First-principles data

HSE predicts that Nb<sub>8</sub>Re in I4/mmm, no. 139 (P = 12 GPa) has a N(E) within ~0.2 eV of E<sub>F</sub> of 0.882 states/eV per atom.